Calculated properties

HSE predicts that Ru3Sb2 [P-3m1, #164] has a calculated E_g of 0.0 eV.
optB86b-vdW predicts that RuZr3 [Immm, #71] has a DOS near E_F (about ±0.2 eV) of 0.996 states/eV per atom and a ⟨v_F⟩ of 3.470 10⁵ m/s.
GGA-PBEsol predicts that Be3HgS4 [P-43m, #215] has a K_0 of 86 GPa.
SevenNet-0 (machine-learned potential) gives InPdF3 [Pm-3m] an ω_max(Γ) of the simulation cell of 309.7 cm-1.
r²SCAN predicts that Ta5Mo2 [R-3m] has a lowest optical-branch frequency at the BZ center (negative for an imaginary mode) of 110.8 cm-1.
PBEsol+U predicts that AuCu3O2 [P2] has a V/N of 13 Å3/atom.
HSE06+D3 predicts that Cl4LiY [C2/m, #12] has a V/N of 26 Å3/atom.
PBEsol+D4 gives BrCl2Rb [P6_3/mmc, #194] (remark: without LO-TO splitting) a highest optical phonon frequency at Γ of 310 cm-1.